First-principles data

HCl-covered hexagonal La2O3(0001) (1.7 HCl per nm², starting from the bare surface), removal of one surface atom as H2O(g), 1.20 nm² cell by rev-vdW-DF2//r²SCAN+rVV10 (remark: not checked against measurements; an upper bound) → ΔE_rem (minimum over sites found, any ligands supplied by the surface) 1.32 eV
Si(111), with one OH on each top Si atom, after replacing 7.8 OH per nm² by F, removal of one surface atom as SiF(g), 1.15 nm² cell by RPBE//r²SCAN+rVV10 (remark: not checked against measurements; an upper bound) → ΔE_rem (minimum over sites found, any ligands supplied by the surface) 4.97 eV
S/Ge(100), coverage 12.5 S nm⁻², adsorbed on the clean p(2×2) buckled-dimer reconstruction, removal of one surface atom as Ge(g), 1.28 nm² cell by rev-vdW-DF2//r²SCAN+rVV10 (remark: not checked against measurements; a rebuilt layer, which a real surface needn't reach; an upper bound) → ΔE_rem (minimum over sites found, any ligands supplied by the surface) 4.79 eV